First-principles data

* filled skutterudite BaRu4Sb12, Mn on the Ru site, 1 of 8 replaced: PBEsol+DMFT largest long-lived d-shell local moment in the paramagnetic state 3.244 Bohr magnetons, max. instantaneous d moment 3.423 Bohr magnetons
* Nb6Mo5Mn(001) slab (space group Immm), 13.4 Å thick film: GGA-PBEsol electronic DOS in a window of about ±0.2 eV centered on the Fermi energy 0.821 states/eV per atom
* BaZnSn (space group P63/mmc), Al substituting for Zn, 1 in 8: r²SCAN electronic DOS in a window of about ±0.4 eV centered on the Fermi energy 0.353 states/eV per atom
* AgCu3(100) slab (space group P4/nmm), 8.2 Å thick film: SG4 theoretical bandgap 0.00 eV
* cobalt(II) pyrophosphate(010) slab (space group P2_1/c), 14.5 Å thick film: HISS (remark: not the ground state) CBM depth below vacuum 2.69 eV
* ScGa5Al2N8 (space group Cm), Si on the Ga site (site 5 of 5), 1 of 10 replaced: HSE energy of substitution 1.03 eV
* HoOH (space group F-43m), (110) surface, 3.7 Å film: GGA-PBEsol separation of the film's two opposite outermost atomic planes 2.207 angstrom, shortest interatomic distance 2.102 angstrom
* BiTeO3I (space group P2_1/c): GGA-PBEsol (remark: doubtful: it includes the strain energy of another functional's geometry) formation enthalpy -0.99 eV atom⁻¹
* FePt2Ni (space group P4/mmm), Co on the Fe site, 1 of 8 replaced: BEEF-vdW electronic DOS in a window of about ±0.4 eV centered on the Fermi energy 0.959 states/eV per atom, spin polarization around the Fermi energy -56.31 %, net spin magnetic moment per cell 36.66 Bohr magnetons, largest single-site spin moment (m_max) 3.149 Bohr magnetons
* V2OH2F2 (space group C2/c): vdW-DF2 theoretical bandgap 0.86 eV
* Rb2PdSSe (space group Cmc21), (100) surface, 3.7 Å film: r²SCAN E_vac − E_VBM 3.04 eV
* Li3Hg2In3SeS7 (space group P1): HLE16 directionally averaged hole effective mass (harmonic mean) 0.911 m_0